Simulation summary

HSE06 gives a neutral missing Sb atom (4-fold site) in SnPd4Ba2Sb3 (space group P-4m2) (calculated in a cell of 30 atoms) a density of electronic states g(E) within roughly 0.4 eV on either side of the Fermi level of 0.455 states/eV per atom. rVV10 gives the (001) facet of B1 UAs (d_slab = 17.1 Å) a density of electronic states g(E) within roughly 0.2 eV on either side of the Fermi level of 2.205 states/eV per atom, a spin polarization near EF of 72.25 % and a maximum spin magnetic moment on a single atom of 2.062 Bohr magnetons. LDA predicts that the (11-20) surface of Zr3C2 (space group R-3m) (5.0 Å film) has an electron work function of 2.96 eV. r²SCAN gives the (10-10) facet of NbHf2C3 (space group P-3m1) (d_slab = 5.6 Å) a surface energy σ of 3.62 J/m^2. HSE06 predicts that Au2Co3Ta2 (space group R-3m) has a calculated bandgap of 0.00 eV. HSE06 predicts that a Br substitutional on I in KICl2 (space group R-3m) (1 out of 7) (remark: doubtful: it includes the strain energy of another functional's geometry) has an energy of substitution of 0.32 eV. HISS predicts that Cs2I3BrF2 (space group I4mm) has an electron band mass of 0.44 m_e. PBEsol predicts that NiPtAg3Fe5 (space group Pmm2) has a density of electronic states g(E) within roughly 0.4 eV on either side of the Fermi level of 0.827 states/eV per atom, a spin polarization near EF of -58.72 % and a maximum spin magnetic moment on a single atom of 2.850 Bohr magnetons. SevenNet-0+D3(BJ) (machine-learned potential) predicts that a neutral Ge vacancy (7-fold site) in Na5GaGe2 (space group P21/m) (32-atom cell, from the pure elements) (remark: doubtful: a label or description may not fit the structure that was computed) has an energy of formation of 0.66 eV. r2SCAN+SOC gives an Os substitutional on Ru in RuTa2 (space group P-3m1) (1 out of 12) a density of electronic states g(E) within roughly 0.4 eV on either side of the Fermi level of 0.426 states/eV per atom. HSE06 predicts that TlYGeBr6 (space group P312) has a calculated widest DOS gap near the Fermi level EF of 4.082 eV and a calculated E_gap (HOMO-LUMO) of 4.082 eV. PBEsol gives AgCuNa4Cs2O4 (space group Cmmm) (remark: doubtful: it relaxed to a cell whose proportions differ from the given one's by over 8%) a strong-absorption onset (α = 10 μm⁻¹) of 3.136 eV, a reflectance at 589 nm of 15.64 %, a 589 nm refractive index of 2.308, a k at 589 nm of 0.042, a 193 nm refractive index of 1.139 and a k at 193 nm of 1.173. HSE12 predicts that the (11-20) facet of AgCl (space group R3m) (d_slab = 6.3 Å) has an E_vac − E_VBM of 7.66 eV. In the lab, AgCl (Fm-3m) shows an ionisation energy of 6 eV (photoemission threshold). r²SCAN gives the (101) facet of SnCu2Sc2 (space group P4/mbm) (d_slab = 6.2 Å) a ⟨dNN⟩ of 2.544 angstrom, a z_max − z_min of the slab's atomic positions of 5.409 angstrom and a minimum interatomic distance of 2.381 angstrom. r²SCAN gives the (101) facet of Cu2PS4 (space group I-42m) (d_slab = 13.8 Å) a ⟨dNN⟩ of 2.105 angstrom, a z_max − z_min of the slab's atomic positions of 12.80 angstrom and a minimum interatomic distance of 2.010 angstrom. HSE06 gives Ga substituting for Al (site 3 of 3) in La2CoAl8 (space group Cmmm) (1 in 24) a density of electronic states g(E) within roughly 0.4 eV on either side of the Fermi level of 0.275 states/eV per atom. LDA predicts that a two-dimensional structure of ZrP2O6F2 (space group P-3m1) (3-layer) has a calculated minimum direct band gap of 4.221 eV. r²SCAN predicts that a Pt substitutional on Pd (site 1 of 3) in Pd4La3Ca3 (space group C2) (1 out of 12) has a lattice constant a of 11.22 angstrom, a lattice constant b of 11.46 angstrom, a c lattice constant of 4.162 angstrom, a ⟨dNN⟩ (dopant site, 9-fold coordination) of 3.094 angstrom and a volumetric strain based on volume per atom of -0.181 %. rev-vdW-DF2 gives Co4Ni (space group I4/m) a density of electronic states g(E) within roughly 0.4 eV on either side of the Fermi level of 1.169 states/eV per atom, a spin polarization near EF of -62.22 % and a maximum spin magnetic moment on a single atom of 1.617 Bohr magnetons. HSEsol predicts that a neutral missing Ni atom in GaZnNi (space group Pmmm) (calculated in a cell of 36 atoms) has a density of electronic states g(E) within roughly 0.4 eV on either side of the Fermi level of 0.285 states/eV per atom. SOGGA predicts that the (010) facet of Al5PAsSb3 (space group Imm2) (d_slab = 6.3 Å) (remark: doubtful) has an electron work function of 4.84 eV. HSE06 gives the (11-20) surface of BeZnTe2 (space group P3m1) (6.2 Å film) a calculated minimum direct band gap of 3.007 eV. vdW-DF3-opt1 predicts that a neutral La vacancy in La2Ir3Ga (space group R-3m) (24-atom cell, from the pure elements) (remark: doubtful: it includes the strain energy of another functional's geometry) has an energy of formation of 2.57 eV. PBEsol predicts that Al5Ta4 (space group I4/mmm) has a density of electronic states g(E) within roughly 0.4 eV on either side of the Fermi level of 0.427 states/eV per atom.